| Formula | Symmetry | Case | Method | Remark | D(E) averaged from about 0.4 eV below to about 0.4 eV above EF [states/eV per atom] |
|---|---|---|---|---|---|
| Zr6SnBi2 | P31m | - | PBEsol | - | 0.686 |
| Ba2Mg3Ag | R-3m | Cs_Ba defect, 1 in every 8 substituted | PBEsol | - | 0.847 |
| Ba2Ga3Si | Fmmm | - | PBEsol | - | 0.524 |
| Ba2PdO2F2 | I4/mmm | K substituting for Ba, 1 in 10 | r2SCAN | - | 0.447 |
| Sc6Te2Se | C2/m | neutral Se interstitial, 27-atom cell | WC | - | 0.823 |
| Ta3Nb4CN6 | P3m1 | As_N defect (site 1 of 6), dopant: As, 16.7% | r2SCAN | - | 0.272 |
| IrAl3 | P63/mmc | - | LDA | - | 0.231 |
| PdCuSn4 | Fmmm | Ag_Cu defect, 1 in every 4 substituted | PBEsol | - | 0.415 |
| Ni7AgB4 | Immm | pair in the close arrangement | HSE06 | - | 0.352 |
| Ca2AgGa3Ge4 | P-4m2 | Cu_Ag defect, dopant: Cu, 16.7% | PBEsol | doubtful: the cells may differ in a second way, such as a distortion that only some of them made, so their differences needn't come from the stated change | 0.278 |
| TiNi2Cu | Pmmn | Nb_Ti defect, 1 in every 8 substituted | r2SCAN+SOC | - | 0.522 |
| Ca2CuO3 | Immm | Cl_O defect (next to 2 Cu), 1 in every 15 substituted | r2SCAN-L | - | 0.162 |